Calculated properties

crystal; space group; case; method; remark; substitution energy [eV]
HfNb₂Mo₃; P4/mmm; Zr replacing Nb, 1 in 8; PBEsol; -; 0.46
LaRhAsO; P4/nmm; Sb replacing As, 1 in 8; HSE06; -; 0.49
ordered Ga₁.₅Al₀.₅Se₀.₅Te₂.₅; Cm; N replacing Se, 1 in 5; r2SCAN+rVV10; doubtful: it includes the strain energy of another functional's geometry; 2.74
LaRhAl5; P4/mmm; Zn substituting for Al (3-fold site), 1 in 20; mBEEF; doubtful: it includes the strain energy of another functional's geometry; 0.51
NbSe₂; P6₃/mmc; Na replacing Nb (site 2 of 2), 1 in 12; MACE-MPA-0 (machine-learned potential); doubtful: it includes the strain energy of another functional's geometry; 2.14
LN-type ZnSnO₃; -; P replacing Sn, 1 in 8; r²SCAN; -; 2.08
Si₈C₇Ge; F4̄3m; B replacing C (site 2 of 2), 1 in 28; PBEsol; -; 0.70
BaBiBS₄; P1̄; Zn replacing B, 1 in 6; optB88-vdW; doubtful: it includes the strain energy of another functional's geometry; 1.66
Zr₂IrP; P1̄; Nb replacing Zr (next to 3 Ir and 4 P), 1 in 16; r²SCAN; -; 1.02
TiMo₃Se₇Te; P1; Bi replacing Se (site 3 of 7), 1 in 14; HSE06+D3(BJ); -; 2.13
V; Im-3m; Mg substituting for V, 1 in 32; r²SCAN; -; 1.43
HfS₃; P2₁/m; Lu replacing Hf, 1 in 8; LDA; doubtful: it includes the strain energy of another functional's geometry; 0.71
MgPt3O6; Cmmm; Sc substituting for Mg, 1 in 4; mBEEF; doubtful: it includes the strain energy of another functional's geometry; -1.72
Mg3CdSe4; P-43m; Cu substituting for Cd, 1 in 8; r2SCAN+rVV10; doubtful: it includes the strain energy of another functional's geometry; 2.10
Cs₃CdBr₅; I4/mcm; Ga replacing Cd, 1 in 4; TM; doubtful: it includes the strain energy of another functional's geometry; 1.18
Mo₂P₃; P6̄m2; Se replacing P (6-fold site), 1 in 21; r2SCAN+D3(BJ); -; 1.70
Hf₄Ru₇Ge₆; Im3̄m; Nb replacing Hf, 1 in 8; r²SCAN; -; 1.37
KRhTe₂; R3̄m; Pt replacing Rh, 1 in 7; r²SCAN; -; 0.74
Fe11Si5; Pm-3m; Mn substituting for Fe (next to 3 Fe and 5 Si), 1 in 22; r²SCAN; doubtful: it includes the strain energy of another functional's geometry; 0.16
chalcopyrite CuBSe₂; -; Ru replacing Cu, 1 in 8; r²SCAN; -; 2.57
Ta₄FeP; P4/mcc; Ni replacing Fe, 1 in 4; MS-PBEl; doubtful: it includes the strain energy of another functional's geometry; -0.59
Y₈CP₃S₄; R3̄m; Lu replacing Y (next to 1 C, 2 P and 3 S), 1 in 16; r²SCAN; -; 0.23
MgAg₂SnSe₄; I4̄2m; Cd replacing Ag, 1 in 10; HSE06; doubtful: it includes the strain energy of another functional's geometry; -0.12
anatase TiO₂; -; Rh replacing Ti, 1 in 10; vdW-DF2; -; 8.28
Hf₂V₃Rh; R3̄m; Sc replacing Hf, 1 in 8; r2SCAN+SOC; -; 0.50
LaAu₂Ge₂; I4/mmm; Ni replacing Au, 1 in 10; PBEsol; -; -0.16
TiMo₂; I4/mmm; Zr replacing Ti, 1 in 9; r²SCAN; -; 0.45
YCu₂Zn₃; P6/mmm; Gd replacing Y, 1 in 6; PBEsol; -; 0.08
Ba3Mg2Zn; P4/mmm; Cd substituting for Zn, 1 in 4; HSE06; -; -0.34
BaGa4O7; C2/c; S substituting for O (site 3 of 4), 1 in 14; GAM; doubtful: it includes the strain energy of another functional's geometry; 2.16
Sc₅Co₂Au; Fmmm; Ni replacing Au, 1 in 4; optPBE-vdW; doubtful: it includes the strain energy of another functional's geometry; 1.02
orthorhombic SiSe₂; -; Pt replacing Si, 1 in 12; r2SCAN+rVV10; doubtful: it includes the strain energy of another functional's geometry; 2.38